Simulation summary

rev-vdW-DF2 predicts that the band of the N-C stretch of CH3 bonded to N (one mode per cell) at the reacting site after the step O-HfCl3* + MeNH2 → O-HfCl2(NHMe)* + HCl (earlier: HfCl4 binds at O-H and loses Cl as HCl) on OH-terminated α-cristobalite SiO2(101) with 4.9 single Si-OH groups per nm² (A_cell = 1.6 nm²) (remark: the product may have lower forms) has a mean bond length ⟨r⟩ of the stretching bonds of 1.476 Å.